Computed values

SnSe:Na (N_Na = 10^18.35 cm⁻³, T_growth = 700 °C, anion share = 1) by r²SCAN => decimal logarithm of the hole number density per cubic centimetre 20.40, log10 of the compensating charge density in e/cm³ 15.57, base-10 logarithm of the equilibrium solubility in cm⁻³ 20.67, dopant chemical potential relative to saturation -0.555 eV
C impurity in 400-nm-thick Ga19In17N36 with a doping concentration of 1 × 10¹⁷ cm⁻³ by HSE06 with charge correction, band edges from PBE+U corrected to HSE06 => energy level above the valence-band maximum (VBM) 0.8996 eV
triclinic CrW3O12 [P1], NM calculation by r²SCAN+rVV10 => cell volume per atom 12.2 Å3/atom
ZrRuSb [F-43m], (110) surface by r²SCAN+rVV10 => surface energy 1.68 J/m²
orthorhombic RbSr4Ge5 [Cmcm] by DFT-PBE => formation enthalpy -0.52 eV atom⁻¹
TiN/1.8 nm HfO2/0.7 nm SiO2 gate stack (cap plane: 1 Al, O plane: 3 N) by DFT-PBE => interfacial separation energy 7.03 J/m²
Si: silicon with 1 C and 4 O added, structure 916df4 by PBEsol => total energy change from the initial state -0.61 eV
CdGa2Se2S2 [C2] by HSE06+D3 => cell volume per atom 23.3 Å3/atom
PtAu [Pm], (001) surface by DFT-PBE => surface energy 0.98 J/m²
orthorhombic CsBeScTe3 [Cmcm] by DFT (r2SCAN) => computed Eg (direct) 1.28 eV
tetragonal TiV2C [I4/mmm] by r²SCAN+rVV10 => cell volume per atom 11.8 Å3/atom
3R-calcium disilicide(10-14) slab [R-3m] by DFT (r2SCAN) => work function Φ 3.26 eV